Simulation summary

## Na2CdGeS4 (I-4)
HSE06 results
B_0: 34 GPa